Calculated properties

At the r2SCAN+rVV10 level, Ca8Bi5S [I-4] shows a PDOS(EF) of calcium 3d orbitals per eV per atom of Ca of 0.21, a PDOS(EF) of bismuth 6s orbitals per eV per atom of Bi of 0.003, a PDOS(EF) of bismuth 6p orbitals per eV per atom of Bi of 0.86 and a PDOS(EF) of sulfur 3p orbitals per eV per atom of S of 0.049.
According to r2SCAN meta-GGA, SrCaNi10 [Pmmm] has a PDOS(EF) of strontium 4d orbitals per eV per atom of Sr of 0.22, a PDOS(EF) of calcium 3d orbitals per eV per atom of Ca of 0.16 and a PDOS(EF) of nickel 3d orbitals per eV per atom of Ni of 0.90.
At the r2SCAN meta-GGA level, Mo3Mn8Si8 [Pnma] shows a PDOS(EF) of molybdenum 4d orbitals per eV per atom of Mo of 0.62, a PDOS(EF) of manganese 3d orbitals per eV per atom of Mn of 0.48 and a PDOS(EF) of silicon 3p orbitals per eV per atom of Si of 0.092.
At the r2SCAN meta-GGA level, Pd5SbTi6 [Cmmm] shows a PDOS(EF) of titanium 3d orbitals per eV per atom of Ti of 1.04, a PDOS(EF) of palladium 4d orbitals per eV per atom of Pd of 0.22, a PDOS(EF) of antimony 5s orbitals per eV per atom of Sb of 0.022 and a PDOS(EF) of antimony 5p orbitals per eV per atom of Sb of 0.16.
At the r2SCAN meta-GGA level, CoNb2S4 [Pnnm] shows a PDOS(EF) of cobalt 3d orbitals per eV per atom of Co of 0.61, a PDOS(EF) of niobium 4d orbitals per eV per atom of Nb of 0.21 and a PDOS(EF) of sulfur 3p orbitals per eV per atom of S of 0.056.
At the r2SCAN meta-GGA level, Au2Ca3Rh [Pnma] shows a PDOS(EF) of calcium 3d orbitals per eV per atom of Ca of 0.32, a PDOS(EF) of rhodium 4d orbitals per eV per atom of Rh of 0.52 and a PDOS(EF) of gold 5d orbitals per eV per atom of Au of 0.058.
At the r2SCAN meta-GGA level, Al2BaNi2 [P4/nmm] shows a PDOS(EF) of barium 5d orbitals per eV per atom of Ba of 0.47, a PDOS(EF) of nickel 3d orbitals per eV per atom of Ni of 0.57 and a PDOS(EF) of aluminum 3p orbitals per eV per atom of Al of 0.43.
According to r2SCAN meta-GGA, Ag2IrMg3 [Cmmm] has a PDOS(EF) of iridium 5d orbitals per eV per atom of Ir of 0.51 and a PDOS(EF) of silver 4d orbitals per eV per atom of Ag of 0.036.
According to r2SCAN meta-GGA, Sc2Pd4Au3 [C2/m] has a PDOS(EF) of scandium 3d orbitals per eV per atom of Sc of 0.68, a PDOS(EF) of palladium 4d orbitals per eV per atom of Pd of 0.21 and a PDOS(EF) of gold 5d orbitals per eV per atom of Au of 0.081.
At the r2SCAN meta-GGA level, Ge2IrSc3 [Pnma] shows a PDOS(EF) of scandium 3d orbitals per eV per atom of Sc of 0.45, a PDOS(EF) of iridium 5d orbitals per eV per atom of Ir of 0.25, a PDOS(EF) of germanium 4s orbitals per eV per atom of Ge of 0.006 and a PDOS(EF) of germanium 4p orbitals per eV per atom of Ge of 0.19.
According to r2SCAN+rVV10, Bi11Sb [Cm] has a PDOS(EF) of bismuth 6s orbitals per eV per atom of Bi of 0.008, a PDOS(EF) of bismuth 6p orbitals per eV per atom of Bi of 0.048, a PDOS(EF) of antimony 5s orbitals per eV per atom of Sb of 0.009 and a PDOS(EF) of antimony 5p orbitals per eV per atom of Sb of 0.047.
At the r2SCAN meta-GGA level, AgPd5Sc6 [Immm] shows a PDOS(EF) of scandium 3d orbitals per eV per atom of Sc of 0.76, a PDOS(EF) of palladium 4d orbitals per eV per atom of Pd of 0.20 and a PDOS(EF) of silver 4d orbitals per eV per atom of Ag of 0.076.
According to r2SCAN meta-GGA, SiZnZr4 [P4/mcc] has a PDOS(EF) of zirconium 4d orbitals per eV per atom of Zr of 1.16, a PDOS(EF) of zinc 3d orbitals per eV per atom of Zn of 0.024 and a PDOS(EF) of silicon 3p orbitals per eV per atom of Si of 0.17.
At the r2SCAN meta-GGA level, Mn4P4Ta5 [I4/m] shows a PDOS(EF) of tantalum 5d orbitals per eV per atom of Ta of 0.51, a PDOS(EF) of manganese 3d orbitals per eV per atom of Mn of 0.77 and a PDOS(EF) of phosphorus 3p orbitals per eV per atom of P of 0.074.
According to r2SCAN meta-GGA, α-PTa3 has a PDOS(EF) of tantalum 5d orbitals per eV per atom of Ta of 0.58 and a PDOS(EF) of phosphorus 3p orbitals per eV per atom of P of 0.067.
At the r2SCAN meta-GGA level, Ge4La2RhRu3 [P-4m2] shows a PDOS(EF) of lanthanum 5d orbitals per eV per atom of La of 0.57, a PDOS(EF) of lanthanum 4f orbitals per eV per atom of La of 0.067, a PDOS(EF) of ruthenium 4d orbitals per eV per atom of Ru of 0.45, a PDOS(EF) of rhodium 4d orbitals per eV per atom of Rh of 0.25, a PDOS(EF) of germanium 4s orbitals per eV per atom of Ge of 0.028 and a PDOS(EF) of germanium 4p orbitals per eV per atom of Ge of 0.19.
According to r2SCAN meta-GGA, AgAu7Ga2Sn2 [I4/mmm] has a PDOS(EF) of silver 4d orbitals per eV per atom of Ag of 0.038, a PDOS(EF) of gold 5d orbitals per eV per atom of Au of 0.073, a PDOS(EF) of gallium 4s orbitals per eV per atom of Ga of 0.068, a PDOS(EF) of gallium 4p orbitals per eV per atom of Ga of 0.45, a PDOS(EF) of tin 5s orbitals per eV per atom of Sn of 0.072 and a PDOS(EF) of tin 5p orbitals per eV per atom of Sn of 0.48.
According to r2SCAN meta-GGA, Ga4Pt2Sr3 [C2/m] has a PDOS(EF) of strontium 4d orbitals per eV per atom of Sr of 0.40, a PDOS(EF) of platinum 5d orbitals per eV per atom of Pt of 0.29, a PDOS(EF) of gallium 4s orbitals per eV per atom of Ga of 0.044 and a PDOS(EF) of gallium 4p orbitals per eV per atom of Ga of 0.75.
At the r2SCAN meta-GGA level, Ir2PtRh2 [P-3m1] shows a PDOS(EF) of rhodium 4d orbitals per eV per atom of Rh of 1.78, a PDOS(EF) of iridium 5d orbitals per eV per atom of Ir of 1.22 and a PDOS(EF) of platinum 5d orbitals per eV per atom of Pt of 1.21.
According to r2SCAN meta-GGA, BPPd6Sr2 [R-3m] has a PDOS(EF) of strontium 4d orbitals per eV per atom of Sr of 0.26, a PDOS(EF) of palladium 4d orbitals per eV per atom of Pd of 0.34, a PDOS(EF) of boron 2p orbitals per eV per atom of B of 0.47 and a PDOS(EF) of phosphorus 3p orbitals per eV per atom of P of 0.73.
According to r2SCAN meta-GGA, N3ScZr2 [P-3m1] has a PDOS(EF) of scandium 3d orbitals per eV per atom of Sc of 0.30, a PDOS(EF) of zirconium 4d orbitals per eV per atom of Zr of 0.48 and a PDOS(EF) of nitrogen 2p orbitals per eV per atom of N of 0.085.
According to r2SCAN meta-GGA, PdRh4V3 [Pmma] has a PDOS(EF) of vanadium 3d orbitals per eV per atom of V of 0.71, a PDOS(EF) of rhodium 4d orbitals per eV per atom of Rh of 0.48 and a PDOS(EF) of palladium 4d orbitals per eV per atom of Pd of 0.39.
At the r2SCAN meta-GGA level, IrRhSi2Sr [I-4m2] shows a PDOS(EF) of strontium 4d orbitals per eV per atom of Sr of 0.23, a PDOS(EF) of rhodium 4d orbitals per eV per atom of Rh of 0.19, a PDOS(EF) of iridium 5d orbitals per eV per atom of Ir of 0.20 and a PDOS(EF) of silicon 3p orbitals per eV per atom of Si of 0.18.
According to r2SCAN meta-GGA, CoNi5 [P4/mmm] has a PDOS(EF) of cobalt 3d orbitals per eV per atom of Co of 0.90 and a PDOS(EF) of nickel 3d orbitals per eV per atom of Ni of 0.97.